At the r2SCAN+rVV10 level, the random-alloy phase of ZnSe0.244Te0.756 [F-43m] shows a formation energy of -0.59 eV/atom.
At the r2SCAN+rVV10 level, BaCaNiZn [R3m] shows a formation energy of -0.11 eV/atom.
At the r2SCAN+rVV10 level, the random-alloy phase of Sr1.125Ba1.875GeO [Pnma] shows a formation energy of -1.57 eV/atom.
According to r2SCAN meta-GGA, a random alloy of Cu2Hg0.75Mn0.25SiSe4 [Pmn21] has a formation energy of -0.39 eV/atom.
At the r2SCAN meta-GGA level, LaHo3S6 [P21/m] shows a formation energy of -2.46 eV/atom.
According to r2SCAN+rVV10, CaCoSn [P4/nmm] has a formation energy of -0.34 eV/atom.
According to r2SCAN meta-GGA, the random-alloy phase of Au0.746Cu0.254 [Fm-3m] has a formation energy of -0.01 eV/atom.
At the r2SCAN+U level, a random alloy of Fe0.5In0.5PO4 [Cmcm] shows a formation energy of -2.27 eV/atom.
At the r2SCAN meta-GGA level, the random-alloy phase of Cu0.062Mg0.938O [Fm-3m] shows a formation energy of -2.82 eV/atom.
At the r2SCAN+rVV10 level, MnNbSe4 [P2/m] shows a formation energy of -0.79 eV/atom.
According to r2SCAN+rVV10, V2Te [P4/nmm] has a formation energy of -0.20 eV/atom.
According to r2SCAN+rVV10, TeOF2 [P21] has a formation energy of -1.87 eV/atom.
At the r2SCAN+rVV10 level, sodium hexachloropalladate(IV) (Na2PdCl6) [R-3] shows a formation energy of -1.31 eV/atom.
At the r2SCAN meta-GGA level, the random-alloy phase of ZnSiP1.781As0.219 [I-42d] shows a formation energy of -0.39 eV/atom.
According to r2SCAN+rVV10, VTeS [P3m1] has a formation energy of -0.76 eV/atom.
According to r2SCAN meta-GGA, Ba2Au3 [Cmcm] has a formation energy of -0.80 eV/atom.
At the r2SCAN meta-GGA level, BaPdSi3 [I4mm] shows a formation energy of -0.50 eV/atom.
At the r2SCAN+rVV10 level, Ca2CuZn [R3m] shows a formation energy of -0.14 eV/atom.
According to r2SCAN meta-GGA, the random-alloy phase of Y0.75Sr0.25PtSn [Pnma] has a formation energy of -1.10 eV/atom.
At the r2SCAN meta-GGA level, a random alloy of Ta2O4.833Se0.167 [C2/c] shows a formation energy of -2.95 eV/atom.
At the r2SCAN+rVV10 level, a random alloy of Pb0.633Cu0.367S [Fm-3m] (remark: The cell didn't keep the structure that is given, since its atoms moved up to 2.2 Å from their sites and it was strained by 5%, so its values are those of a distorted form) shows a formation energy of -0.40 eV/atom.
According to r2SCAN meta-GGA, Ta2Mo2C3 [C2/m] has a formation energy of -0.41 eV/atom.
At the r2SCAN meta-GGA level, the random-alloy phase of Sc5Ge0.75Si2.25 [P63/mcm] shows a formation energy of -0.84 eV/atom.
At the r2SCAN meta-GGA level, the random-alloy phase of Rh0.508Al0.492 [Fm-3m] shows a formation energy of -0.67 eV/atom.
At the r2SCAN meta-GGA level, the random-alloy phase of V3Se2Te2 [C2/m] shows a formation energy of -0.79 eV/atom.
At the r2SCAN meta-GGA level, the random-alloy phase of Cu2Zn0.25Mg0.75SiS4 [Pmn21] shows a formation energy of -0.80 eV/atom.
According to r2SCAN+rVV10, K2Hg2PtCl8 [C2/m] has a formation energy of -1.27 eV/atom.
At the r2SCAN meta-GGA level, the random-alloy phase of Cr0.881Mo0.119Si2 [P6222] shows a formation energy of -0.26 eV/atom.
At the r2SCAN meta-GGA level, a random alloy of Pd0.254Cu0.746 [Fm-3m] shows a formation energy of -0.07 eV/atom.
At the r2SCAN meta-GGA level, a random alloy of Ag0.254Rh0.746 [Fm-3m] shows a formation energy of 0.19 eV/atom.
At the r2SCAN meta-GGA level, the random-alloy phase of Fe3B0.75C0.25 [Pnma] shows a formation energy of -0.08 eV/atom.
According to r2SCAN+U+rVV10, Ti3BrCl7 [P1] has a formation energy of -1.83 eV/atom.